Formula & System & Theory & Remark & log₁₀(D₀ / cm² s⁻¹) for charge state +1, 100–400 °C \\
\hline
hydrogen interstitial (H_i) in amorphous InGaZnO4 & sample #4, 168 atoms & DD-PBE0 + transition-state theory with r2SCAN prefactors & a learned potential made the glass; the activation energy is too high, to judge by measurements & -0.5 \\